First-principles data

At the r²SCAN+rVV10 level, perovskite-phase SrTiO3 with La occupying 1 of the Sr sites and Al occupying 1 of the Ti sites in 4 formula units (minimum-energy configuration among those tried, (001) film, biaxial strain ε_∥ = 0%, SG P1, a_pc ≤ b_pc) (remark: not checked against measurements; for one orientation of the dopants; from finite fields, so perhaps 2-3% low) shows an optical permittivity along a of 5.06, an optical permittivity along b of 5.15 and an optical permittivity along c of 5.12. According to PBEsol on r²SCAN+rVV10 geometries, SrTiO3 (perovskite) ((110) film at -1% biaxial strain, space group Imm2, pseudocubic axes a ≤ b) (remark: this method missed its lab check) has an optical permittivity along a of 6.31, an optical permittivity along b of 6.31 and an optical permittivity along c of 6.32. According to LDA, the Ruddlesden-Popper form of Sr2TiO4 ((001)-oriented film under +1% biaxial strain, space group I4/mmm, axes of the ideal Ruddlesden-Popper cell with a ≤ b) (remark: the same calculation in PBEsol on the r2SCAN+rVV10 structure missed its lab check) has an optical permittivity along a of 5.11, an optical permittivity along b of 5.11 and an optical permittivity along c of 4.86. According to PBEsol on r²SCAN+rVV10 geometries, (Mg, Nb) co-doped SrHfO3 perovskite (1 Mg and 2 Nb on Hf sites per 8 f.u.) (lowest-energy configuration found, zero stress, space group P-1, pseudocubic axes with a ≤ b ≤ c) (remark: this method missed its lab check) has an optical permittivity along a of 4.61, an optical permittivity along b of 4.58 and an optical permittivity along c of 4.60.